Task: estimate the PET-OMat-S (machine-learned potential) result for cubic CrPdNi4 (No. 216) (using the WPdNi4 cell parameters) (remark: without LO-TO splitting).
Answer: highest optical phonon frequency at Γ 421 1/cm

Task: estimate the r²SCAN result for rhombohedral RbRhTe2 (No. 166) (remark: without LO-TO splitting).
Answer: highest optical phonon frequency at Γ 193 1/cm

Task: estimate the r²SCAN result for Be3MgSeTe3 (R3m) (-2.4% uniaxial strain along [0001], other dimensions held) (remark: without LO-TO splitting).
Answer: highest optical phonon frequency at Γ 553 1/cm

Task: estimate the r²SCAN result for BeZn4Se3Te2 (Imm2) (remark: without LO-TO splitting).
Answer: highest optical phonon frequency at Γ 481 1/cm

Task: estimate the PBEsol result for orthorhombic MnCo (No. 51) (-0.5% isotropic strain within the (001) plane) (remark: without LO-TO splitting).
Answer: highest optical phonon frequency at Γ 332 1/cm

Q: What does PBEsol give for tetragonal TaPt8 (No. 139) (ε_[100] = -0.8%, uniaxial) (remark: without LO-TO splitting)?
A: The highest optical phonon frequency at Γ is 183 1/cm.

Q: What does EAM (force field) give for cubic PtCo3 (No. 221) (remark: without LO-TO splitting)?
A: The highest optical phonon frequency at Γ is 278 1/cm.

Task: estimate the PET-OMat-S (machine-learned potential) result for rhombohedral MgRhF6 (No. 148) (remark: without LO-TO splitting).
Answer: highest optical phonon frequency at Γ 607 1/cm

Task: estimate the PET-MAD-S 1.6 (machine-learned potential) result for RbK2CuSe2 (I4/mmm) (remark: without LO-TO splitting).
Answer: highest optical phonon frequency at Γ 333 1/cm

Task: estimate the r²SCAN result for tetragonal Sc6CuAuIn4 (No. 139) (+1.5% isotropic strain within the (001) plane) (remark: without LO-TO splitting).
Answer: highest optical phonon frequency at Γ 241 1/cm

Task: estimate the MACE-MPA-0 (machine-learned potential) result for Y3SbTe2 (Immm) (remark: without LO-TO splitting).
Answer: highest optical phonon frequency at Γ 160 1/cm

Task: estimate the PBEsol result for tetragonal Co2B (No. 140) (+0.8% isotropic strain within the (001) plane) (remark: without LO-TO splitting).
Answer: highest optical phonon frequency at Γ 513 1/cm

Q: What does r²SCAN give for Ba3SrO4 (Pm-3m) (+4.5% shear strain between [110] and [001]) (remark: without LO-TO splitting)?
A: The highest optical phonon frequency at Γ is 238 1/cm.

Q: What does MACE-MPA-0 (machine-learned potential) give for hexagonal MnSi2 (No. 180) (remark: without LO-TO splitting)?
A: The highest optical phonon frequency at Γ is 486 1/cm.

Task: estimate the PET-OMat-S (machine-learned potential) result for monoclinic ScGaAl2N4 (No. 6) (remark: without LO-TO splitting).
Answer: highest optical phonon frequency at Γ 738 1/cm

Task: estimate the HSE06 result for triclinic Ag2InAlO2Se2 (No. 1) (remark: without LO-TO splitting).
Answer: highest optical phonon frequency at Γ 776 1/cm